## Cr4MgGa (P4/nmm)
r²SCAN results
remark: not the ground state; doubtful
magnetic moment per atom: 0.05 μB per atom

## CuS2C2O6F6 (P-1)
HSE06+D3(BJ) results
magnetic moment per atom: 0.06 μB per atom